Calculated properties

bixbyite In2O3 (space group Ia-3), Va_O-H_i pair, net magnetization 1 μB (q = +2), 0 μB (q = +1), metastable geometry for q = +1 | DD-r²SCAN (remark: one charge is never the lowest (negative U); the pair isn't bound at some charges) | (+2/+1) level relative to the valence band maximum: 2.98 eV | (+2/+1) level's depth below the conduction band minimum: 0.54 eV
m-HfO2, As_Hf center, net spin moment: 1 μB for charge 0, 0 μB for charge -1 | HSE06 (remark: one charge is never the lowest (negative U)) | (0/-1) level relative to the valence band maximum: 1.88 eV | (0/-1) level's depth below the conduction band minimum: 3.84 eV
rhombohedral BaTiO3, In_Ba center | HSE06 (remark: a charge may not be stable; the host's gap is unsure; this method missed its lab check) | (+1/0) level relative to the valence band maximum: 2.78 eV | (+1/0) level's depth below the conduction band minimum: 1.51 eV | (0/-1) level relative to the valence band maximum: 2.87 eV | (0/-1) level's depth below the conduction band minimum: 1.41 eV
cubic BAs (space group F-43m), Co on B's site | DD-RSH-CAM (remark: less sure for a partly filled d or f shell; this method missed its lab check) | (0/-1) level relative to the valence band maximum: 0.47 eV | (0/-1) level's depth below the conduction band minimum: 1.33 eV
zinc-blende GaSb, C_i center | DD-RSH-CAM (remark: an unsure finite-size correction; a lower state may be missing; spin-orbit coupling matters here, and is left out; a charge may not be stable; not converged with the cell's size; this method missed its lab check) | (+1/0) level relative to the valence band maximum: 0.03 eV | (+1/0) level's depth below the conduction band minimum: 0.98 eV
ScAl7N8 (space group Cm), Cr_i center, chemically ordered alloy | G0W0@r²SCAN + r²SCAN relaxation energies (remark: a lower state may be missing; less sure for a partly filled d or f shell; the host's gap may be too narrow; not converged with the cell's size; not checked against measurements) | (+1/0) level relative to the valence band maximum: 4.40 eV
wurtzite GaN (space group P63mc), P on N's site next to interstitial N, in its lowest form at each charge | DD-r²SCAN (remark: not checked against measurements) | (+1/0) level relative to the valence band maximum: 1.97 eV | pressure dependence of the (+1/0) level above E_V, d(E_T − E_V)/dP: 22 meV/GPa | shift per unit pressure of the (+1/0) trap depth measured from the conduction band edge, E_C − E_T: 16 meV/GPa
N on S's site beside N on S's site in the same plane in free-standing monolayer 2H-WS2 | HSE06 (remark: such values missed their lab check) | (+1/0) level relative to the valence band maximum: -0.24 eV | (+1/0) level's depth below the conduction band minimum: 2.60 eV | position of the +1/0 defect transition level relative to E_vac: -6.35 eV | (0/-1) level relative to the valence band maximum: 1.12 eV | (0/-1) level's depth below the conduction band minimum: 1.25 eV | position of the 0/-1 defect transition level relative to E_vac: -5.00 eV